Calculated properties

With DFT (PBEsol), we obtain for rhombohedral Rb2K2BeAs2 (R-3m) a harmonic average of the effective mass of holes over crystal directions of 1.649 m₀, a Hill shear modulus of 6.49 GPa, a VRH Young's modulus of 17.20 GPa, an elastic constant C11 of 28.55 GPa, an elastic constant C12 of 10.31 GPa and an elastic constant C13 of 7.70 GPa.
With TASK, we obtain for AuCdAlS3 (Cm) (remark: doubtful) a harmonic average of the effective mass of holes over crystal directions of 0.594 m₀.
Calculations on rhombohedral KLu2NbO6 (R3) with AM05 (remark: doubtful) yield a harmonic average of the effective mass of holes over crystal directions of 2.427 m₀.
With DFT (PBEsol), we obtain for monoclinic CsK3Au2BiSb (Pm) (remark: doubtful) a harmonic average of the effective mass of holes over crystal directions of 1.717 m₀.
With vdW-DF-cx, we obtain for Zn3CdGa2P2N8 (P1) a harmonic average of the effective mass of holes over crystal directions of 1.047 m₀.
Calculations on Sr2BaBN3 (P4/mmm) with r2SCAN meta-GGA (remark: doubtful) yield a harmonic average of the effective mass of holes over crystal directions of 0.767 m₀.
Calculations on tetragonal CuAlBr4 (copper(I) tetrabromoaluminate) (I-4) with HSE06 hybrid DFT (remark: doubtful) yield a harmonic average of the effective mass of holes over crystal directions of 3.708 m₀.
With TM, we obtain for Ti2Sn2PtS10 (P-3m1) a harmonic average of the effective mass of holes over crystal directions of 1.357 m₀.
With r2SCAN meta-GGA, we obtain for tetragonal Zn2CdHgSe4 (I-42m) a harmonic average of the effective mass of holes over crystal directions of 0.189 m₀ and a highest Γ-point phonon frequency of the simulation cell of 204.3 1/cm.
Calculations on orthorhombic ordered Al0.6In0.4As (Imm2) with DFT (PBEsol) yield a harmonic average of the effective mass of holes over crystal directions of 0.151 m₀, a Hill shear modulus of 33.87 GPa, a VRH Young's modulus of 86.61 GPa, a Poisson's ratio (Voigt–Reuss–Hill average) of 0.279 and an empirical Vickers hardness estimate of 5.114 GPa.
With rev-vdW-DF2, we obtain for Hg3S2Se (C2/c) a harmonic average of the effective mass of holes over crystal directions of 0.671 m₀.
Calculations on trigonal Ba3P2O2S6 (P-3m1) with DFT (PBEsol) (remark: doubtful) yield a harmonic average of the effective mass of holes over crystal directions of 0.701 m₀.
Calculations on RbNaSc2S4 (P-6m2) with r2SCAN meta-GGA yield a harmonic average of the effective mass of holes over crystal directions of 0.587 m₀.
Calculations on tetragonal Ba2ZrTiN4 (I-4) with r2SCAN meta-GGA yield a harmonic average of the effective mass of holes over crystal directions of 0.804 m₀.
Calculations on tetragonal Mg2ZnSeTe2 (I-4m2) with DFT-LDA yield a harmonic average of the effective mass of holes over crystal directions of 0.315 m₀.
With PBEsol+D3, we obtain for monoclinic NaLiSrBr4 (Cm) a harmonic average of the effective mass of holes over crystal directions of 1.340 m₀.